rhombohedral Co2Ga2GeAs (space group R3m, No. 160) | DFT-r2SCAN | calculated density: 7.65 g/cm³ | energy above the convex hull of competing phases: 160 meV per atom | atomisation energy per atom: 3.74 eV atom⁻¹ | DOS at EF: 0.64 per eV per atom
orthorhombic Li2ZnSiSe4 (space group Pmn2_1, No. 31) | DFT-HSE06 | calculated smallest valence-to-conduction band separation at the same k-point: 3.02 eV | calculated SOC-corrected band gap: 2.96 eV
Gd7Cu16ZnO32 (space group P1) | DFT-HSE06 | cell volume per atom: 11.0 Å³/atom
triclinic CoSc9Ga2Ta3Nb9O48 (space group P1, No. 1) | DFT-r2SCAN | formation energy per atom: -3.15 eV atom⁻¹
Cu2SiO3 (space group P63/mmc) | the study of doping limits (r²SCAN, against HSE06's band edges) | p-type dopability limit above the valence band edge: -0.50 eV
monoclinic Ge7Si8TeS32 (space group P2, No. 3) | r²SCANh | calculated VBM–CBM gap: 2.46 eV
CsPt3Ga4 (space group P4/mmm), (001) surface | r²SCAN+rVV10 | E_vac − EF: 1.65 eV
cubic lanthanum zirconium oxide (La2Zr2O7) (space group Fd-3m, No. 227), ion: Cu, by: interstitial, directions: 1 | r²SCAN (on a learned potential's structures, which DFT didn't relax again where its forces were small, with any size correction from that potential's own relaxations) | diffusion barrier of interstitial copper along the most favourable path: 1.17 eV
Au4Cd2In (space group I4/mmm) | DFT-r2SCAN | calculated density: 13.94 g/cm³ | atomisation energy per atom: 2.78 eV atom⁻¹ | DOS at EF: 0.28 per eV per atom
monoclinic CsCa3Nb8O16 (space group P2/c, No. 13) | DFT-r2SCAN | net spin moment: 0.00 μB per atom
tetragonal Ni2Cu7Be8Sn (space group P4/nmm, No. 129) | DFT-r2SCAN | calculated density: 6.58 g/cm³ | energy above the convex hull of competing phases: 37 meV per atom | atomisation energy per atom: 4.04 eV atom⁻¹ | DOS at EF: 0.30 per eV per atom
LuV31C31H (space group C2/m) | DFT-r2SCAN | calculated density: 6.10 g/cm³ | energy above the convex hull of competing phases: 88 meV per atom | atomisation energy per atom: 6.58 eV atom⁻¹ | DOS at EF: 0.53 per eV per atom
NaSb(PO4)2 (space group C2/m) | DFT-r2SCAN | calculated density: 3.61 g/cm³ | energy above the convex hull of competing phases: 9 meV per atom | atomisation energy per atom: 4.89 eV atom⁻¹
hexagonal Mg2W3O8 (space group P6_3mc, No. 186) | DFT-r2SCAN | formation energy per atom: -2.44 eV atom⁻¹
orthorhombic KCdBrCl2 (space group Pnma, No. 62), nonmagnetic calculation | r²SCAN+rVV10 | cell volume per atom: 27.3 Å³/atom
orthorhombic PdAl (space group Pnma, No. 62) | DFT-r2SCAN | net spin moment: 0.00 μB per atom
rhombohedral La5Th3Ge6 (space group R3, No. 146), (12-32)-oriented surface | DFT-r2SCAN | surface energy γ: 1.08 J m-2
TaV2Au2C2 (space group P63/mmc) | DFT-r2SCAN | cell volume per atom: 13.0 Å³/atom
orthorhombic CuGeB6 (space group Cmce, No. 64), (1 1 1)-oriented surface | DFT-r2SCAN (remark: perhaps lowered by a distortion) | surface energy γ: 1.85 J m-2
tetragonal Ti4CuAu3 (space group P4mm, No. 99) | DFT-r2SCAN | calculated density: 10.84 g/cm³ | energy above the convex hull of competing phases: 18 meV per atom | atomisation energy per atom: 4.50 eV atom⁻¹ | DOS at EF: 0.51 per eV per atom
triclinic Cu6Ge5O14(SO4) (space group P1, No. 1) | r²SCAN+U | cell volume per atom: 17.3 Å³/atom
tetragonal Ti3Re2AuHg (space group I4mm, No. 107), (0 0 1)-oriented surface | DFT-r2SCAN | surface energy γ: 1.12 J m-2
orthorhombic Hf6Ge7Se7 (space group Amm2, No. 38) | DFT-r2SCAN | calculated density: 9.02 g/cm³ | energy above the convex hull of competing phases: 91 meV per atom | atomisation energy per atom: 5.08 eV atom⁻¹ | DOS at EF: 0.12 per eV per atom
Cs2Hg3Te4 (space group Ibam) | r²SCAN+rVV10 | weighted surface energy of the Wulff shape: 0.26 J m-2 | degree of flatness of the equilibrium particle shape: 1.11 | elongation of the equilibrium crystal habit: 1.25 | equilibrium morphology sphericity: 0.93 | formation energy at a particle size of 5 nm: -0.549 eV atom⁻¹